Calculated properties

At the r2SCAN level, a (2 0 -1) slab of V5Se4 (#12) (outermost layer Se, subsurface V) shows a surface relaxation Δz of the outer Se atoms (relative to the slab center, outward positive) of 0.05 Å.
At the HSE06 level, a tin dopant on a hafnium site adjacent to a strontium dopant on a hafnium site (Sn_Hf–Sr_Hf) in monoclinic HfO2 (#14) (remark: the host may rearrange around Sn_Hf–Sr_Hf(0)) shows a (2-/0) CTL above the VBM of 1.32 eV and a (2-/0) CTL below the CBM of 4.37 eV.
According to HSE06, a (0 0 1) slab of AgHg2GaS4 (#121) (outermost layer a half-occupied layer of Hg, subsurface 2 S, from the bulk band edges) has an E_vac − E_CBM of 4.78 eV.
According to r2SCAN with HSE06 band edges, a niobium vacancy (V_Nb) in Nb2NiRuSn2 (#122) (under the most favorable growth conditions for the defect) has an E_form at the VBM (q = -2) of 3.67 eV and an E_form at the VBM (q = -3) of 4.26 eV.